DFT results

compound  space group  case  method  result
CdGeAs₂ (cadmium germanium arsenide)  -  film, in (110) orientation,, thickness: approx. 8 Å, indexing: ordered cell  PBEsol  length of lattice vector a 7.045 Å; b-axis length 7.045 Å; ⟨dNN⟩ 2.459 Å; vertical distance between the top and bottom atoms 7.286 Å
HfTiO4  P-421m  -  LDA  length of lattice vector a 4.666 Å; lattice parameter c 6.112 Å